At the RPBE + Boltzmann transport level, alpha-tungsten monoboride (remark: the same calculation in r2SCAN missed its lab check) shows an a-axis phonon-limited resistivity at 373 K of 20.3 micro-ohm cm, a c-axis phonon-limited resistivity at 373 K of 28.1 micro-ohm cm and a ρph,avg at 373 K (average over directions) of 22.4 micro-ohm cm.